MgRuPtAl in F-43m / r2SCAN / calculated bandgap 0.00 eV